Simulation summary

We ran PET-OMat-S (machine-learned potential) on Sn4PbS2Se3 in Imm2, No. 44 (remark: doubtful: the cell and its end members may not have kept one structure) and found that its energy of mixing ΔE_mix (reference states: Pb5S2Se3 and Sn5S2Se3, both in space group Immm) is 0.288 meV/atom.